First-principles data

Crystal	Case	Functional	z(Pt) − z(top atoms of clean surface) [angstrom]	Distance of Pt from the ideal lattice position [angstrom]	Minimum Pt–Si interatomic distance [angstrom]	Atoms-in-molecules (AIM) charge of platinum [e]	Largest shift in a host atom's position [angstrom]
Pt substituting for one Ti atom 2.8 Å beneath the Si/Ti-terminated (131) surface of C54 TiSi2	unit cell with a < b < c	rev-vdW-DF2	-3.05	0.23	2.50	-1.21	0.56